DFT results

interstitial oxygen near the interface of amorphous Al2O3 on (-201) β-Ga2O3, 4.2 Å into the β-Ga2O3 from interface 1, bonded to 2 O at charge +2, bonded to 3 Ga at charge -2 | HISS (remark: one site in one model; a metastable level in HSE06; the same calculation in HSE06 missed its lab check) | (0/-1) defect level above EV of β-Ga2O3 4.31 eV